First-principles data

Task: estimate the LDA result for Mg2Mn3O8 (space group P63mc) (remark: doubtful: it includes the strain energy of another functional's geometry).
Answer: energy of formation -2.3 eV/atom

Q: What does SOGGA give for Ba2O8I3Br (space group C2)?
A: The hole mass (harmonic mean over directions) is 1.322 m_e.

Task: estimate the PBEsol+DMFT result for AlB2-type titanium diboride (space group P6/mmm).
Answer: largest lasting moment of a d shell in the paramagnet 0.058 μB, largest instantaneous moment of a d shell 1.552 μB and mass enhancement of the quasiparticles 1.087

Q: What does HSEsol give for Zn4GeSe5 (space group I4) (remark: without LO-TO splitting)?
A: The top optical phonon is 204 cm-1.